First-principles data

r²SCAN run on Ti2AlC in P63/mmc, Ca migration by the vacancy mechanism, on Al's site, paired with a vacancy of Al (remark: this method missed its lab check; a structure wasn't relaxed in its final electronic state) finished: Ea for diffusion at constant cv = 0.83 eV
r²SCAN run on HfN in Fm-3m, In migration by the vacancy mechanism, on N's site, paired with a vacancy of N (remark: this method missed its lab check) finished: Ea for diffusion at constant cv = 2.80 eV
r²SCAN run on Ni2Al3 in P-3m1, Ir migration by the vacancy mechanism, on Ni's site, paired with a vacancy of Ni (remark: this method missed its lab check) finished: Ea for diffusion at constant cv = 3.09 eV
RPBE on r2SCAN geometries run on NV in P-6m2, No. 187, Mo diffusion by exchange with a vacancy, on the V sublattice, in a pair with one V vacancy (remark: the same calculation in r2SCAN missed its lab check) finished: Ea for diffusion at constant cv = 2.39 eV
PBEsol on r2SCAN geometries run on IrO2 in P42/mnm, No. 136, In diffusion by exchange with a vacancy, substitutional on the Ir site, paired with V_Ir (remark: the same calculation in r2SCAN missed its lab check) finished: Ea for diffusion at constant cv = 4.59 eV
r²SCAN run on ScAl in Pm-3m, Hf migration by the vacancy mechanism, on Sc's site, paired with a vacancy of Sc (remark: this method missed its lab check; the whole cell distorts, so it may depend on the cell's size) finished: Ea for diffusion at constant cv = 1.66 eV
PBEsol on r2SCAN geometries run on Pd2Si in P-62m, No. 189, Cr diffusion by exchange with a vacancy, substitutional on the Pd site, paired with V_Pd (remark: the same calculation in r2SCAN missed its lab check) finished: Ea for diffusion at constant cv = 1.25 eV
r²SCAN run on NNb in P-6m2, No. 187, Sc diffusion by exchange with a vacancy, substitutional on the Nb site, paired with V_Nb (remark: this method missed its lab check) finished: Ea for diffusion at constant cv = 2.51 eV